Computed values

HSE06 on r²SCAN geometries run on Ga-Zn-O in the amorphous phase (Ga:Zn at. ratio 5:1), Ga atom (bonded to 4 O; to 5 O without the defect; 2.28 Å from the defect) at an O vacancy (charge 0; the missing O was bonded to 3 Ga; nearest metals Ga at 1.5 Å, Ga at 1.6 Å, Ga at 2.3 Å, Ga at 3.4 Å and Ga at 3.4 Å) (remark: such values missed their lab check; a learned potential made the glass) finished: ⁷¹Ga quadrupole coupling constant (C_Q) = -16.3 MHz
DFT (r2SCAN) run on amorphous In-Ga-Zn-O (In:Ga:Zn = 1:4:1), Ga atom (neighbours O at 1.85, 1.86, 1.89 and 1.93 Å; nearest metal Ga at 2.87 Å; 2.38 Å from the defect) at interstitial H (charge +1; as a hydroxyl; nearest metals Ga at 2.4 Å, Ga at 2.6 Å, In at 2.6 Å, Zn at 2.8 Å and In at 3.3 Å) (remark: such values missed their lab check; a learned potential made the glass; includes a lasting rearrangement of the glass; the sign means little, as η is near 1) finished: ⁷¹Ga quadrupole coupling constant (C_Q) = 17.7 MHz, ηQ = 0.86
LAK on r²SCAN geometries run on Ga-Zn-O in the amorphous phase (Ga:Zn at. ratio 1:2), Ga atom (bonded to 4 O; 2.46 Å from the defect) at interstitial H (charge -1; as H on metal; nearest metals Zn at 1.6 Å, Zn at 2.0 Å, Zn at 2.4 Å, Ga at 2.5 Å and Ga at 2.9 Å) (remark: such values missed their lab check; a learned potential made the glass; usually not the lowest form at this charge; includes a lasting rearrangement of the glass) finished: ⁷¹Ga quadrupole coupling constant (C_Q) = 22.7 MHz
LAK on r²SCAN geometries run on amorphous In-Ga-Zn-O (In:Ga:Zn = 4:1:1), Ga atom (bonded to 4 O; 2.79 Å from the defect) at an O vacancy holding two H (charge +2; as one H on metal and a hydroxyl; the missing O was bonded to 3 In and 1 Zn; nearest metals In at 2.1 Å, In at 2.3 Å, Zn at 2.3 Å, In at 2.6 Å and Ga at 3.3 Å) (remark: such values missed their lab check; a learned potential made the glass) finished: ⁷¹Ga quadrupole coupling constant (C_Q) = -20.0 MHz
HSE06 on r²SCAN geometries run on amorphous In-Ga-Zn-O (In:Ga:Zn = 1:3:2), Ga atom (bonded to 4 O; 1.89 Å from the defect) at an O vacancy (charge +2; the missing O was bonded to 1 In, 1 Ga and 2 Zn; nearest metals Ga at 1.9 Å, Zn at 2.3 Å, Zn at 2.3 Å, In at 2.8 Å and Zn at 3.4 Å) (remark: such values missed their lab check; a learned potential made the glass) finished: ⁷¹Ga quadrupole coupling constant (C_Q) = 32.3 MHz
r²SCAN with semicore states run on amorphous-phase Ga2O3, Ga atom (bonded to 4 O at 1.83 to 1.88 Å) (the lower in coupling of 2 such), pristine, quenched model 6 (remark: such values missed their lab check; a learned potential made the glass) finished: ⁷¹Ga quadrupole coupling constant (C_Q) = 9.4 MHz
LAK on r²SCAN geometries run on Ga-Zn-O in the amorphous phase (Ga:Zn at. ratio 1:5), Ga atom (bonded to 4 O and 1 H; to 4 O without the defect; 1.72 Å from the defect) at interstitial H (charge -1; as H on metal; nearest metals Zn at 1.6 Å, Ga at 1.7 Å, Ga at 3.1 Å, Zn at 3.2 Å and Zn at 3.4 Å) (remark: such values missed their lab check; a learned potential made the glass; usually not the lowest form at this charge) finished: ⁷¹Ga quadrupole coupling constant (C_Q) = 8.6 MHz
r²SCAN with semicore states run on In-Ga-O in the amorphous phase (In:Ga at. ratio 1:2), Ga atom (bonded to 4 O at 1.83 to 1.89 Å), pristine, quenched model 8 (remark: such values missed their lab check; a learned potential made the glass) finished: ⁷¹Ga quadrupole coupling constant (C_Q) = 24.7 MHz